First-principles data

At the r2SCAN on r2SCAN+rVV10 geometries level, a surface Hf atom (bonded to 4 O and 2 F, and to Cl of the adsorbate; 1.0 Å below the adsorbate-free surface's top heavy atom; Hf-O 2.02 to 2.24 Å, Hf-F 2.08 to 2.11 Å, Hf-adsorbate Cl 2.75 Å) beside intact adsorbed AlCl3 on fluorinated monoclinic HfO$_2$(001) surface with 7.6 bridging F atoms per nm² (coverage 0.95 per nm²) (remark: one of several forms of this termination; the surface is metastable, as it has a lower form) shows an initial-state Bader charge of Hf (no core hole) of 2.68 e and a Bader charge on Hf in the core-hole state, including the charge of the hole of 2.82 e.